We ran r2SCAN+rVV10 on C10H23NO4 in P-1, no. 2 and found that its mean C Bader volume is 10.0 Å3, its mean H Bader volume is 4.5 Å3, its mean O Bader volume is 17.6 Å3 and its mean N Bader volume is 7.3 Å3.
We ran r²SCAN on Pt4Sc5Zr in P4/mmm, no. 123 and found that its mean Sc Bader volume is 10.9 Å3, its mean Zr Bader volume is 30.2 Å3 and its mean Pt Bader volume is 26.1 Å3.
We ran r²SCAN on Sn4TaTi in I4/mcm, no. 140 and found that its mean Ti Bader volume is 12.5 Å3, its mean Ta Bader volume is 18.2 Å3 and its mean Sn Bader volume is 26.1 Å3.
We ran r²SCAN on AlMg6Sn in P4/mmm, no. 123 and found that its mean Mg Bader volume is 9.9 Å3, its mean Al Bader volume is 57.0 Å3 and its mean Sn Bader volume is 55.6 Å3.